Computed values

crystal	space group	system	theory	remark	result
wurtzite GaN	No. 186	B_{Ga}–Ga_{i} complex, charge 0, Cs symmetry, local vibrational mode: the highest of 4, mainly a stretch of N-B	r2SCAN	-	harmonic wavenumber 1563 cm-1; harmonic wavenumber (¹⁰B in place of ¹¹B at the defect's B) 1608 cm-1; harmonic wavenumber (¹⁵N in place of ¹⁴N at an N 1.32 Å from the defect's B) 1541 cm-1
Ta(CH3)3Cl2···N2H4 precursor complex on the gas-phase protolysis pathway to Ta(NH2NH)(CH3)2Cl2 + CH4	-	S = 0	ωB97X-D3(BJ)	-	entropy at 298 K and 1 bar relative to the separated reactants -194.1 J/(mol K); total Hirshfeld charge on the first reactant's atoms -0.42 e
InGaZnO4	P2/m	Si on Ga's site next to Zn on Ga's site, with its cations ordered, net spin 1 μB at charge +1 and 0 μB at charge 0	DD-r²SCAN	-	transition level above valence band (+1/0) 0.96 eV; transition level below conduction band (+1/0) 3.13 eV
fluorinated monoclinic HfO2(001), with 7.6 bridging F per nm²	-	As atom (bonded to 3 H, and to Hf of the surface) of intact adsorbed AsH3, coverage 0.95 per nm²	r²SCAN+rVV10	one of several forms of this termination; the surface is metastable, as it has a lower form	bond length As-H 1.50 Å; bond length As-Hf (to the surface) 2.94 Å; height above the adsorbate-free surface's top heavy atom 1.6 Å
m-ZrO2	-	C_{O}–Sc_{Zr} complex, charge 0, spin 1/2, on the O site with 3 Zr at a mean 2.09 Å, about C1 symmetry, nucleus: O with 3 Zr at 2.15 to 2.25 Å and 1 Sc at 2.21 Å, 2.66 Å from the atom with the most spin	HSE06	this charge is never the stable one	isotropic ¹⁷O hyperfine coupling a -20.9 MHz; axial ¹⁷O hyperfine coupling b (A∥ = a + 2b) -6.24 MHz; quadrupole coupling eQVzz/h of ¹⁷O 0.82 MHz; field-gradient asymmetry η 0.63; net spin on the atom (in its Voronoi cell) 0.043 electrons; net s spin on the atom (in its PAW sphere) 0.003 electrons
In-Ga-Zn oxide (amorphous, 2:3:1 metal atomic ratio)	-	In atom (bonded to 4 O; 2.88 Å from the defect) at interstitial H (charge -1; as H on metal; nearest metals Ga at 1.5 Å, Ga at 2.5 Å, Ga at 2.7 Å, In at 2.9 Å and In at 3.2 Å)	r2SCAN	not checked against measurements; a learned potential made the glass; usually not the lowest form at this charge; without the cell's charged background, about 0.2 eV higher per unit of positive charge; with the core hole its sign may differ	initial-state In 1s binding-energy shift (relative to its element's mean in the defect-free film) 0.19 eV; initial-state In 1s binding-energy shift (relative to the same atom without the defect) 0.10 eV
reaction TiI4* → TiI3* + I* on Al-terminated γ-TiAl(110) precovered with 17.5 Al per nm²	-	A = 1.37 nm²	harmonic transition-state theory on r²SCAN+rVV10//rev-vdW-DF2	the same calculation in rev-vdW-DF2 missed its lab check on clean surfaces' barriers; the energy of spin polarization is rev-vdW-DF2's; an adsorbed state may be short-lived; it may split as it lands; the slab's lower magnetic state isn't used; may be too fast, as any rise to the separated fragments isn't counted; DFT didn't follow the whole path	log10 of the forward rate constant in s⁻¹ (200 °C) 11.7; log10 of the forward rate constant in s⁻¹ (300 °C) 11.8; log10 of the forward rate constant in s⁻¹ (400 °C) 11.9
amorphous Ga-Zn mixed oxide with a molar Ga-to-Zn ratio of 5:1	-	O atom (bonded to 2 Ga and 2 Zn; 3.38 Å from the defect) at interstitial H (charge +1; as a hydroxyl; nearest metals Ga at 2.4 Å, Ga at 2.4 Å, Ga at 2.6 Å, Zn at 2.7 Å and Zn at 3.1 Å)	LAK on r²SCAN geometries	such values missed their lab check; a learned potential made the glass	quadrupole coupling C_Q of ¹⁷O 2.84 MHz
the reaction 5 Al(CH3CH(CH2)CH3)3(g) + NiCp2(g) → NiAl3(s) + 2 Al(CH3CH(CH2)CH3)2Cp(g) + 11 CH3C(CH2)CH3(g) + 11/2 H2(g)	-	-	r²SCAN+rVV10//rev-vdW-DF2	this method missed its lab check, putting depositions too far uphill	electronic reaction energy 5.72 eV; reaction free energy with each gas at 1 bar (200 °C) -4.58 eV; reaction free energy with each gas at 1 bar (300 °C) -6.41 eV; reaction free energy with each gas at 1 bar (400 °C) -8.24 eV
OH adsorbed on Ir(211) precovered with hexafluoroacetylacetonate at 1.6 per nm²	-	1.82 nm² cell, hfac: hexafluoroacetylacetonate	r²SCAN+rVV10//rev-vdW-DF2	the same calculation in rev-vdW-DF2 missed its lab check on clean surfaces	formation energy (against H2O(g) and H2(g)) -0.77 eV
a single Sn adatom on Nb(110)	-	-	r²SCAN+rVV10	-	distance to the nearest Nb atom (at the easiest hop's saddle) 2.81 Å; height above the clean surface's outermost atom (at the easiest hop's saddle) 2.26 Å; Bader charge (at the easiest hop's saddle) -0.37 e; magnitude of its Hirshfeld spin moment (at the easiest hop's saddle) 0.00 μB
freestanding rutile-type SnO2 (P42/mnm) nanosheet with (101) faces and a thickness of 2 cation layers	-	before adsorption	r²SCAN+rVV10	this method missed its lab check	change from the bulk in the spacing between cation layers 1 and 2 (counted from the surface, mean of both faces) -5.5 %